{"compound": "[WO2(H2SiO4)(H3SiO4)(OH)(H2O)]²⁻ dianion in the aqueous phase", "system": "octahedral, singlet, ligand bound by 2 O, protonated at O ×5; ligand, in any protonation state: silicate", "method": "B3LYP-D4/C-PCM with 12 explicit outer waters", "average W–O bond distance to the ligand [Å]": 1.987, "d_avg(W=O) [Å]": 1.757, "d_avg(W–OH) [Å]": 2.021, "average W–OH₂ bond length [Å]": 2.354, "number of solute–outer water hydrogen bonds with the solute as donor": 4, "number of solute–outer water hydrogen bonds with the solute as acceptor": 10}